Computed values

| Compound | Case | Method | Remark | Mean ICOHP of the intact back bonds to S before the modification (surface Mo bonded to 1 Cl of the added atoms) [eV] | Mean ICOHP of the intact back bonds to S after the modification (surface Mo bonded to 1 Cl of the added atoms) [eV] |
|---|---|---|---|---|---|
| 1L-MoS2 after adsorption of 11.5 Cl/nm² | 1.40 nm² surface cell | r2SCAN+rVV10 | a rebuilt layer, which a real surface needn't reach; from a provisional projection | -3.46 | -3.64 |